Calculated properties

Within r²SCAN, the Sn-substituted (112)[1-10] STGB (Mo site) of C11b MoSi2 (2.44 solute atoms per nm²) is found to have a shortest Sn-Si distance of 2.73 Å, a Bader charge of the Sn solute of 0.46 e and an expansion normal to the boundary, relative to the clean one of 0.30 Å.
fluorite CoSi2 Σ11 (113)[1-10] STGB containing Sn substituted for Co (2.13 solute atoms per nm²) was studied in r²SCAN, where its shortest Sn-Si distance equals 2.54 Å, its shortest Sn-Co distance equals 2.70 Å and its expansion normal to the boundary, relative to the clean one equals 0.33 Å.